Simulation summary

rhombohedral IO$_{6}$Ra$_{2}$Rb [R$\bar{3}$, No. 148] / DFT (r2SCAN) / mean Bader charge (Rb): 0.84 e / mean Bader charge (Ra): 1.66 e / mean Bader charge (I): 3.60 e / mean Bader charge (O): -1.30 e
monoclinic TeZr$_{3}$ [P2$_{1}$/m, No. 11] / DFT (r2SCAN) / colour CIELAB (L*): 77 / colour CIELAB (a*): 0.00 / colour CIELAB (b*): 2 / colour CIELAB (C*): 2
InNbB2O6 [Pmn21] / r²SCAN+SOC / valence spin splitting: 0.00 meV / conduction spin splitting: 0.00 meV
monoclinic NbO$_{4}$Ti [Cm, No. 8] / r²SCAN+U / elastic constant (C11): 347 GPa / elastic constant (C12): 123 GPa / elastic constant (C13): 157 GPa / elastic constant (C22): 447 GPa / elastic constant (C23): 123 GPa / elastic constant (C33): 357 GPa
SrAgBiSe3 [P21/m] / hybrid DFT (HSE06) / computed band gap: 1.59 eV
TiSnS2 [R-3m] / DFT (r2SCAN) / colour CIELAB (L*): 78 / colour CIELAB (a*): -3 / colour CIELAB (b*): 9 / colour CIELAB (C*): 9
CsCuInCl6 [C2] / r²SCAN+rVV10 / electron mass (at 4° from [101]): 7.1 m_e / electron mass (along b): 8.4 m_e / electron mass (at 4° from [10−1]): 31 m_e
tetragonal Ir$_{5}$MgNb$_{4}$ [P4/mmm, No. 123] / DFT (r2SCAN) / permittivity at 633 nm (ε1): 11 / permittivity at 633 nm (ε2): 26